DFT results

compound & space group & method & result \\
\hline
In$_{5}$RhMg$_{8}$ & I$\bar{4}$, #82 & DFT-r2SCAN & first-neighbor distance r(Mg–Rh) 2.59 angstrom; first-neighbor distance r(Mg–In) 2.89 angstrom \\
ordered HgTe$_{0.5}$S$_{0.5}$ & P$\bar{4}$m2, #115 & r2SCAN+rVV10 & V$_{zz}$(Te) 10.2 ×10²¹ V/m²; η$_{Q}$(Te) 0.00; V$_{zz}$(S) -3.58 ×10²¹ V/m²; η$_{Q}$(S) 0.00; S quadrupolar coupling magnitude 6.01 MHz; highest NQR transition frequency for S 3.00 MHz \\
Tb3Co2Ge3 & Cmcm & DFT-r2SCAN & electronic density of states at the Fermi level N(E$_{F}$) 0.32 per eV per atom \\
Rb$_{4}$AsCl & I4$_{1}$/amd, #141 & r2SCAN+rVV10 & calculated VBM–CBM gap 0.24 eV \\
InZn$_{3}$Ti$_{4}$ & P4/mmm, #123 & DFT-r2SCAN & free-carrier plasma frequency 4.06 eV; v$_{F}$,rms 5.55 ×10⁵ m/s; product of electrical resistivity ρ and carrier mean free path λ 17.3 ×10⁻¹⁶ Ω m²; min. plasma freq. 2.52 eV; ħω_p (max) 4.64 eV; ρ × λ (best axis) 12.9 ×10⁻¹⁶ Ω m² \\
C$_{14}$H$_{15}$ClO$_{2}$S & P$\bar{1}$, #2 & r2SCAN+rVV10 & dE_g/dP -90.9 meV/GPa; calculated hydrostatic deformation potential of the gap (dE_g/dlnV) 1.16 eV; calculated slope of the minimum direct gap vs. ln(V/V$_{0}$) 0.98 eV; bulk modulus B 12.8 GPa \\
Cs2MnTe2 & Ibam & DFT-r2SCAN & magnetic ordering temperature in the mean-field approximation 382 K; θ$_{CW}$ -400 K; bandwidth of spin-wave excitations 39 meV; speed of the fastest magnons 21 km s⁻¹ \\
AlTe & R$\bar{3}$m, #166 & r2SCAN + SOC & valence-band spin-splitting energy 0.00 meV; valence-band spin-splitting constant 0.00 eV Å; conduction-band spin splitting 0.00 meV; spin-splitting coefficient α for conduction electrons 0.00 eV Å \\